Computed values

bare Mo(110), C atom (in C2H6Al; bonded to 3 H and Al, and to Mo of the surface) of the adsorbed product of the step AlHMe2 → AlMe2* + H*, coverage 0.89 per nm² / RPBE ΔSCF on r2SCAN+rVV10 geometries (remark: its lab check passed, but had no case like this; the product may have lower forms) / binding energy of the C 1s photoemission line (zero at the Fermi level, calibrated using one measured line) 283.43 eV
Ni(CH2CHCH2)2(a) → Ni(CH2CHCH2)(CH2CHCH)(a) + H(a) on Si-terminated NiSi2(111) predosed to a coverage of 7.8 Cl atoms/nm², supercell area of 1.15 nm² / RPBE//rev-vdW-DF2 (remark: the surface itself rearranges; the layer rearranges into a higher form than its reference, and a lower one may exist) / E_TS − E(gas-phase reactant) 3.38 eV